Simulation summary

monoclinic Gd2AgPtAl8Ge4 in C2/m, #12 by SevenNet-l3i5 (machine-learned potential) → E_form -0.5 eV/atom
trigonal Co3Pt2 in P-3m1, #164, on the lattice of Co3Ni2 by BEEF-vdW → density of electronic states g(E) within roughly 0.2 eV on either side of the Fermi level 0.793 states/eV per atom, near-E_F spin polarization -23.60 %, largest local spin magnetic moment μ_spin 1.638 μ_B
tetragonal Cd6LaSc in P4/mmm, #123 by r²SCAN → E_form -0.3 eV/atom
BaSr2O3 in C2/c by r²SCAN (remark: doubtful) → conduction-band effective mass 0.52 m_e
Sr2LaFe3O9 in P-3m1, +1% biaxial strain in the (0001) plane, other dimensions held by SevenNet-l3i5 (machine-learned potential) → E_strain 2.026 meV atom⁻¹, average of the two in-plane principal stresses (tension taken as positive) 2.667 GPa
tetragonal CuAlOSe in P4/nmm, #129, at 1 GPa by rev-vdW-DF2 → density of electronic states g(E) within roughly 0.2 eV on either side of the Fermi level 0.252 states/eV per atom
La3Zn4Si2 in P-62m by PET-OMAD-S (machine-learned potential) → stiffness matrix element C44 52.96 GPa, Hill-averaged Poisson ratio 0.285
monoclinic Na2VS2F in C2/m, #12 by GGA-PBEsol → cell volume per atom 16 Å³ per atom